Computed values

Crystal & Space group & Case & Functional & Remark & Principal ²⁹Si hyperfine value (smallest in size) [MHz] & Principal ²⁹Si hyperfine value (middle in size) [MHz] & Principal ²⁹Si hyperfine value (largest in size) [MHz] \\
\hline
diamond cubic Si & Fd-3m & As-Pt pair (As_Si–Pt_Si), charge 0, spin 1/2, about Cs symmetry, nucleus: Si with 1 Pt at 2.33 Å and 3 Si at 2.33 to 2.40 Å, 2.33 Å from the atom with the most spin, mean of 2 alike & HSE06 & the isotropic part lacks core polarization & -76.1 & -77.9 & -127 \\